formula & space group & case & method & single-grain lattice thermal conductivity κl (a axis, 100 nm grain) [W/m-K] & lattice thermal conductivity along the b axis within a single 100 nm grain [W/m-K] & lattice contribution to the thermal conductivity along c within one grain of size 100 nm [W/m-K] \\
\hline
Rh2O3(II)-type indium oxide & - & 600 K & r2SCAN & 3.9 & 3.9 & 3.8 \\
Zn3TeS2 & #9 & 600 K & r2SCAN & 3.2 & 2.8 & 3.1 \\